DFT results

rev-vdW-DF2 run on the reaction SiI* + H* → HI* + Si* on Si-terminated IrSi(011) (axes b < a < c) (remark: not checked against measurements; an adsorbate has partly split) finished: ΔE of reaction with adsorbates at infinite separation = 1.19 eV
rev-vdW-DF2 run on the reaction AlH2F* → AlHF* + H* on Al-terminated γ-TiAl(110) (remark: this method puts whole depositions too far uphill; a bond is so stretched that an adsorbate may be little more than its pieces) finished: ΔE of reaction with adsorbates at infinite separation = -0.36 eV